Al (Fm-3m), adsorbed atomic N on the (111) surface, unreconstructed, with the B step (close-packed, with a triangular microfacet), on the vicinal (332) surface with terraces 13.1 Å wide, one N per 8.5 Å of step, with N in the terrace's middle, in an hcp hollow, bonded to 3 Al of the terrace by RPBE on rescaled PBEsol geometries (remark: not checked against measurements) -> energy relative to its best terrace site 0.14 eV
Cu (Fm-3m), adsorbed atomic Br on the (111) surface, unreconstructed, with the B step (close-packed, with a triangular microfacet), on the vicinal (332) surface with terraces 11.7 Å wide, one Br per 7.6 Å of step, with Br at the step, in an fcc hollow, bonded to 2 Cu of the step's edge and 1 Cu of the terrace by RPBE on rescaled PBEsol geometries (remark: not checked against measurements) -> energy relative to its best terrace site -0.26 eV